DFT results

Q: What does HSE12 give for the (11-20) surface of Ti4SnBiN2 in P-6m2 (6.4 Å film)?
A: The density of states within about 0.2 eV of the Fermi level is 0.391 states/eV per atom.

Task: estimate the r2SCAN+rVV10 result for a (100) slab of SnNi2Zr2 in No. 136 (slab thickness = 10.5 Å).
Answer: density of states within about 0.2 eV of the Fermi level 0.697 states/eV per atom